First-principles data

When an N atom (in C8H25N4Sn; bonded to H, 2 C and Sn; donating an H bond to O) of reacted Sn(NMe2)4 (turned into C8H25N4Sn (with H from the slab, on Hf and O)) on OH-terminated m-HfO2(001) (7.6 bridging OH nm⁻²) (at a coverage of 0.95/nm²) is calculated with r2SCAN+rVV10 (remark: other products may be lower), the interatomic distance between bonded N and H atoms is 1.05 angstrom, the interatomic distance between bonded N and C atoms is 1.47 angstrom, the interatomic distance between bonded N and Sn atoms is 2.26 angstrom, the d(H···O) of the donated H-bond is 1.60 angstrom and the height above the topmost non-hydrogen atom of the adsorbate-free surface is 1.8 angstrom. When interstitial C near the interface of amorphous HfO2 on amorphous InGaZn4O7 (4.5 Å into the amorphous InGaZn4O7 from interface 2, bonded to 3 O at charge +4, bonded to 1 Ga + 2 O at charge +2) is calculated with TASK (remark: one site in one model; the glass itself may hold the carrier; not converged with the cell's size; the same calculation in HSE06 missed its lab check), the (+4/+2) charge transition level above the a-InGaZn4O7 VBM is 1.26 eV. When a Ga–Zr defect pair (Ga_Al–Zr_Al) in wurtzite AlN (charge 0, spin 1/2, about Cs symmetry, nucleus: Al with 4 N at 1.85 to 1.90 Å, 3.25 Å from the atom with the most spin, mean of 2 alike) is calculated with r2SCAN on HSE06 geometries (remark: the isotropic part lacks core polarization), the isotropic hyperfine parameter a for ²⁷Al is 6.50 MHz and the ²⁷Al anisotropic hyperfine constant b (A∥ = a + 2b) is 0.73 MHz. We ran RPBE on r2SCAN geometries on Ge diffusing by the vacancy mechanism in Ta2C (space group P-3m1) (replacing tantalum, with a tantalum-site vacancy as its partner) (remark: not checked against measurements; activation energies built on it missed their lab check) and found that its migration barrier within the (001) plane is 4.31 eV, its upper-bound activation energy for migration in three dimensions is 5.66 eV and its highest saddle-point energy for solute jumps, relative to the most stable solute–vacancy pair is 4.31 eV. We ran r2SCAN+rVV10//rev-vdW-DF2 on the reaction MoH2(Cp)* → MoH2* + (Cp)* on Mo/Si-terminated tetragonal MoSi2(110) (remark: this method puts whole depositions too far uphill) and found that its surface reaction energy ΔE, each adsorbate in its own cell is 1.45 eV. We ran r2SCAN ΔSCF on HSE06 geometries on an O atom (bonded to 1 Zn at 1.93 Å and 2 Hf at 2.02 to 2.15 Å; 3.5 Å from the defect's centre; 1.9 Å into the amorphous HfO2 from the interface) at an O vacancy (charge 0; 1.1 Å into the amorphous HfO2 from the interface) in a stack of amorphous HfO2/amorphous InGa3Zn2O8 heterostructure (remark: atoms' shifts narrowly missed their lab check; one small model of the interface) and found that its EB(O 1s, with defect) − EB(O 1s, same atom without defect) is -0.10 eV. We ran DFT (r2SCAN) on an In atom (neighbours O at 2.06, 2.12, 2.12, 2.14 and 2.18 Å; nearest metal Zn at 3.02 Å) in amorphous In-Ga-Zn oxide (In:Ga:Zn = 3:1:1) (defect-free, quenched sample 6) (remark: not checked against measurements; a learned potential made the glass) and found that its initial-state indium 1s core-electron binding energy minus its mean value in the film without defects is -0.05 eV. When C on O's site in hexagonal La2O3 (space group P-3m1) (net spin 1 μB at charge +1 and 2 μB at charge 0, in a metastable form at charge +1) is calculated with HISS (remark: one charge is never the lowest (negative U); a lower electronic state was found; the host also self-traps holes; such values missed their lab check), the vertical emission energy for radiative hole capture at charge state 0 is 1.48 eV and the E_opt (vertical), hole photoionization to the valence band from charge +1 is 3.13 eV. We ran HSE06 ΔSCF on r2SCAN geometries on a Ga atom (neighbours O at 1.82, 1.87 and 1.87 Å; H at 1.53 Å; nearest metal Ga at 3.13 Å; 1.53 Å from the defect) at interstitial H (charge -1; as H on metal; nearest metals Ga at 1.5 Å, In at 2.2 Å, Ga at 2.7 Å, Ga at 3.1 Å and Ga at 3.2 Å) in amorphous InGaO_x (In/Ga = 1/5) (remark: not checked against measurements; a learned potential made the glass; usually not the lowest form at this charge; without the cell's charged background, about 0.2 eV higher per unit of positive charge) and found that its Ga 2p chemical shift in binding energy, referenced to the average of all Ga sites in the defect-free film is -0.08 eV. When the gas-phase insertion WBr5 + SiCl2 → W(SiBrCl2)Br4 is calculated with r2SCAN-D4//ωB97X-D3(BJ) (remark: the same calculation in ωB97M-V missed its lab check on transition metals' reaction enthalpies; strong spin-orbit coupling is left out; the bond is only partly broken in the product), the ΔrH(298 K) is -160.6 kJ/mol. We ran optB88-vdW//rev-vdW-DF2 on the reaction CO* → C* + O* on Si-terminated ZrSi2(021) (axes c < a < b) (remark: not checked against measurements) and found that its surface reaction energy ΔE, each adsorbate in its own cell is -1.86 eV. When a Si dangling bond (backed by three Si, a centre of the Pb family) near the interface of SiO2 on (001) silicon (model 2) (1.1 Å into the Si from interface 1, total charge +1, reaction: Si-H → bare Si + H in a nearby bond) is calculated with hybrid DFT (HSE06) (remark: one path at one site in one model; this method missed its lab check), the reverse barrier is 0.72 eV. We ran DD-r2SCAN on Rh on the Ga site in zinc-blende GaP (charge-state-specific ground-state geometry) (remark: the spin is unsure; not checked against measurements) and found that its principal value of the isotropic elastic dipole tensor, P, for q = -1 and EF = E_VBM (positive = expansive) is -1.2 eV. We ran r2SCAN on r2SCAN+rVV10 geometries on a C atom (bonded to 3 H and C; one of 2 alike) of intact adsorbed AlMe2(OiPr) on bare GaAs(110) (coverage 0.74 per nm²) and found that its Bader atomic charge q(C) in the electronic ground state is 0.18 e, its C Bader charge (core-hole state, incl. hole charge) is -1.10 e, its Bader electrons gained by the adsorbate upon core-hole creation (overestimates the charge transfer) is 0.13 and its highest minus lowest initial-state C 1s core-level shift (CLS) among like atoms is 0.21 eV. When S on the Sb site in B3 AlSb (1E20 defects/cc, defect charge +1, free-carrier scattering off) is calculated with r2SCAN + T-matrix and Boltzmann transport (remark: this method missed its lab check on dopants that give free carriers; the defect's scattering is probably a little low), the mean defect scattering rate of 0.5 THz phonons is 0.037 ns⁻¹, the mean defect scattering rate of 1 THz phonons is 0.63 ns⁻¹, the mean defect scattering rate of 1.5 THz phonons is 5.0 ns⁻¹, the mean defect scattering rate of 2 THz phonons is 26 ns⁻¹ and the mean defect scattering rate of 3 THz phonons is 82 ns⁻¹. When interstitial Co in Al8SbAs7 (space group F-43m) (an ordered alloy) is calculated with DFT (r2SCAN), the Bader charge of the Co atom in charge state +1 is 0.13 e.